{"formula": "reaction Al(CH3CH(CH2)CH3)3* → Al(CH3CH(CH2)CH3)2* + CH3CH(CH2)CH3* on Al/Sc-terminated Al3Sc(111) precovered with 10.3 Sc per nm²", "case": "supercell area of 2.03 nm²", "xc": "rev-vdW-DF2", "remark": "this method missed its lab check on clean surfaces' barriers; the surface itself rearranges; no saddle was found on the path", "energy of the proposed path's top above the adsorbed reactant [eV]": 0.33, "energy of the proposed path's top relative to the gas-phase reactant [eV]": -2.88, "energy of the proposed path's top less that on the clean surface, both relative to the gas [eV]": -1.57}
{"formula": "SiHCl3* → SiCl3* + H* on NiSi2(111), Si-terminated, 5.2 CH2CHCH2 nm⁻² precoverage", "case": "supercell area of 1.15 nm²", "xc": "optB88-vdW//rev-vdW-DF2", "remark": "the same calculation in rev-vdW-DF2 missed its lab check on clean surfaces' barriers; the surface itself rearranges; the layer has a lower arrangement that the search missed; the search may have missed a lower arrangement of the layer; no saddle was found on the path", "energy of the proposed path's top above the adsorbed reactant [eV]": 0.92}
{"formula": "the reaction HCl* → Cl* + H* on Si-terminated NbSi2(10-12) precovered with 13.7 O per nm²", "case": "1.53 nm² cell", "xc": "RPBE//rev-vdW-DF2", "remark": "the surface itself rearranges; the layer rearranges into a lower form than its reference; an adsorbed state may be short-lived; only a state on top of the layer, and a chemisorbed one may have been missed; the layer has a lower arrangement that the search missed; counts from the reactant's rearranged layer; the top may be too high, as its layer is in a higher form than the reactant's; may include a further rebuilding of the surface; a lower path, on which other bonds change too, may exist; no saddle, as the path falls straight to the products", "energy of the proposed path's top above the adsorbed reactant [eV]": 0.19}
{"formula": "Al(CH3CH(CH2)CH3)Cl2* → AlCl2* + CH3CH(CH2)CH3* on the Al-terminated NiAl(100) surface", "xc": "optB88-vdW//rev-vdW-DF2", "remark": "the same calculation in rev-vdW-DF2 missed its lab check; the barrier may be far too high, as the top wasn't joined to the reactant; no saddle, as the path falls straight to the products", "energy of the proposed path's top above the adsorbed reactant [eV]": 0.59, "energy of the proposed path's top relative to the gas-phase reactant [eV]": -2.23}
{"formula": "splitting of SiH3SiH2SiH2* into SiH2SiH2* + SiH3* on the mixed cobalt/silicon-terminated CoSi2(110) surface", "xc": "optB88-vdW//rev-vdW-DF2", "remark": "the same calculation in rev-vdW-DF2 missed its lab check; a bond is so stretched that an adsorbate may be little more than its pieces; the barrier may be far too high, as the path may not begin at the reactant's lowest pose; no saddle, as the path falls straight to the products", "energy of the proposed path's top above the adsorbed reactant [eV]": 0.39}
{"formula": "reaction MoCp2Cl2* → MoCp2Cl* + Cl* on Mo(110) precovered with 6.8 Cl per nm²", "case": "supercell area of 1.75 nm²", "xc": "r2SCAN+rVV10//rev-vdW-DF2", "remark": "the same calculation in rev-vdW-DF2 missed its lab check on clean surfaces' barriers; an adsorbed state may be short-lived; no saddle, as the path falls straight to the products", "energy of the proposed path's top above the adsorbed reactant [eV]": 0.28}
{"formula": "reaction AlH3(N(CH3)3)* → AlH3* + N(CH3)3* on Rh(111) precovered with 2.5 Me-amd per nm²", "case": "1.57 nm² cell, Me-amd: N,N'-dimethylacetamidinate", "xc": "r2SCAN+rVV10//rev-vdW-DF2", "remark": "the same calculation in rev-vdW-DF2 missed its lab check on clean surfaces' barriers; it may split as it lands; no saddle, and the path may rise further; the slab's lower magnetic state isn't used", "energy of the proposed path's top above the adsorbed reactant [eV]": 1.41}
{"formula": "formation of Ta(CH3)2Cl2* and CH3* from Ta(CH3)3Cl2* on the Si-terminated (10-12) face of TaSi2 precoated with silicon at 11.8 at./nm²", "case": "supercell area of 1.53 nm²", "xc": "r2SCAN+rVV10//rev-vdW-DF2", "remark": "the same calculation in rev-vdW-DF2 missed its lab check on clean surfaces' barriers; the surface itself rearranges; no saddle, as the path falls straight to the products; further bonds break past the saddle; the top lies below the separated reactants or products", "energy of the proposed path's top above the adsorbed reactant [eV]": -0.35, "energy of the proposed path's top relative to the gas-phase reactant [eV]": -1.08}
{"formula": "elementary step *ZnI → *Zn + *I on Cu(111)", "xc": "optB88-vdW//rev-vdW-DF2", "remark": "the same calculation in rev-vdW-DF2 missed its lab check; an adsorbate has partly split; no saddle was found on the path", "energy of the proposed path's top above the adsorbed reactant [eV]": 0.00}
{"formula": "O3* → O2* + O* on Ir(211) with 9.1 × 10¹⁴ O atoms/cm² present beforehand", "case": "supercell area of 1.09 nm²", "xc": "rev-vdW-DF2", "remark": "this method missed its lab check on clean surfaces' barriers; the layer rearranges into a higher form than its reference, and a lower one may exist; an adsorbed state may be short-lived; it may split as it lands; the layer has a lower arrangement that the search missed; the search may have missed a lower arrangement of the layer; no saddle, as the path falls straight to the products", "energy of the proposed path's top above the adsorbed reactant [eV]": 0.20}
{"formula": "the reaction HfCp(NH)Cl* → Hf(HCl)CpN* on Hf/N-terminated HfN(100)", "xc": "rev-vdW-DF2", "remark": "this method missed its lab check; probably too high; no saddle, and the path may rise further; a reactant or product has no intact minimum", "energy of the proposed path's top above the adsorbed reactant [eV]": 3.66}
{"formula": "Al(C2H5)3* dissociation to Al(C2H5)2* and C2H5* on the Al-terminated Al3Ti(110) surface at a precoverage of 10.0 Cl nm⁻²", "case": "supercell area of 1.4 nm²", "xc": "rev-vdW-DF2", "remark": "this method missed its lab check on clean surfaces' barriers; the surface itself rearranges; the layer has a lower arrangement that the search missed; may include a further rebuilding of the surface; no saddle was found on the path", "energy of the proposed path's top above the adsorbed reactant [eV]": 0.68}
{"formula": "MoN(PF3)* → MoN* + PF3* on the Mo/N-terminated β-Mo2N(001) surface", "xc": "RPBE//rev-vdW-DF2", "remark": "a ligand is bound by another atom than usual; no saddle was found on the path", "energy of the proposed path's top above the adsorbed reactant [eV]": 0.07}
{"formula": "dissociation of adsorbed Al(CH3)3F into adsorbed Al(CH3)2F and CH3 on the Al-terminated (110) surface of D0₂₃ ZrAl3", "xc": "r2SCAN+rVV10//rev-vdW-DF2", "remark": "the same calculation in rev-vdW-DF2 missed its lab check; no saddle was found on the path", "energy of the proposed path's top above the adsorbed reactant [eV]": 0.28}
{"formula": "the reaction RuCl2(CO)3* → RuCl(CO)3* + Cl* on Ru/Si-terminated CsCl-type RuSi(110) precovered with 16.5 Ru per nm²", "case": "0.97 nm² cell", "xc": "r2SCAN+rVV10//rev-vdW-DF2", "remark": "the same calculation in rev-vdW-DF2 missed its lab check on clean surfaces' barriers; the program warned about an electronic state; an adsorbed state may be short-lived; it may split as it lands; no saddle, as the path falls straight to the products; further bonds break past the saddle; the top lies below the separated reactants or products", "energy of the proposed path's top above the adsorbed reactant [eV]": -0.10}
{"formula": "Si2H6* dissociation to 2 SiH3* on the Si/Ti termination of Ti5Si3(0001)", "xc": "rev-vdW-DF2", "remark": "this method missed its lab check; the program warned about an electronic state; it probably has a faster way to split; no saddle, as the path falls straight to the products; the top lies below the separated reactants or products", "energy of the proposed path's top above the adsorbed reactant [eV]": -0.09, "energy of the proposed path's top relative to the gas-phase reactant [eV]": -2.61}
{"formula": "reaction AlH3(N(CH3)3)* → AlH3* + N(CH3)3* on Al-terminated RuAl(100) precovered with 5.6 Cl per nm²", "case": "supercell area of 1.07 nm²", "xc": "optB88-vdW//rev-vdW-DF2", "remark": "the same calculation in rev-vdW-DF2 missed its lab check on clean surfaces' barriers; the search may have missed a lower arrangement of the layer; no saddle, and the path may rise further", "energy of the proposed path's top above the adsorbed reactant [eV]": 1.40, "energy of the proposed path's top relative to the gas-phase reactant [eV]": -1.82}
{"formula": "reaction Al(CH3CH(CH2)CH3)3* → Al(CH3CH(CH2)CH3)2* + CH3CH(CH2)CH3* on Al-terminated θ-CuAl2(001) precovered with 1.1 iPr-amd per nm²", "case": "1.83 nm² cell, iPr-amd: N,N'-diisopropylacetamidinate", "xc": "r2SCAN+rVV10//rev-vdW-DF2", "remark": "the same calculation in rev-vdW-DF2 missed its lab check on clean surfaces' barriers; an adsorbed state may be short-lived; the layer rearranges into a higher form than its reference, and a lower one may exist; the barrier may be far too high, as the top wasn't joined to the reactant; no saddle, as the path falls straight to the products", "energy of the proposed path's top above the adsorbed reactant [eV]": 0.38}
{"formula": "adsorbed CF2C(O)CHC(CF3)O → adsorbed CF3C(O)CHC(CF)O + adsorbed F on η2-CuAl(001) with Al/Cu termination, lattice axes labelled so that b < c < a", "xc": "rev-vdW-DF2", "remark": "this method missed its lab check; no saddle, as the path falls straight to the products", "energy of the proposed path's top above the adsorbed reactant [eV]": 0.08}
{"formula": "bond scission in adsorbed SiHCl2 yielding SiHCl* + Cl* on the Si/Ti-terminated (131) plane of the C54 polymorph of TiSi2 (Miller indices for a < b < c)", "xc": "optB88-vdW//rev-vdW-DF2", "remark": "the same calculation in rev-vdW-DF2 missed its lab check; no saddle, as the path falls straight to the products; the top lies below the separated reactants or products", "energy of the proposed path's top above the adsorbed reactant [eV]": -0.01}
{"formula": "AlCl3* → AlCl2* + Cl* on Al3Ta(110), Al-terminated, 8.6 CH3 nm⁻² precoverage", "case": "supercell area of 1.4 nm²", "xc": "r2SCAN+rVV10//rev-vdW-DF2", "remark": "the same calculation in rev-vdW-DF2 missed its lab check on clean surfaces' barriers; an adsorbed state may be short-lived; the layer has a lower arrangement that the search missed; no saddle was found on the path", "energy of the proposed path's top above the adsorbed reactant [eV]": 1.58}
{"formula": "SiBr2CH3* → SiBrCH3* + Br* on the Si-terminated (10-11) surface of hexagonal MoSi2", "xc": "rev-vdW-DF2", "remark": "this method missed its lab check; no saddle, as the path falls straight to the products", "energy of the proposed path's top above the adsorbed reactant [eV]": 0.02}
{"formula": "the reaction Ni(CH3N(CH3)CH2C(CH3)O)(dmap)* → Ni(dmap)* + CH3N(CH3)CH2C(CH3)O* on Ni(111)", "case": "dmap: 1-dimethylamino-2-propoxide", "xc": "rev-vdW-DF2", "remark": "this method missed its lab check; no saddle was found on the path", "energy of the proposed path's top above the adsorbed reactant [eV]": 0.61}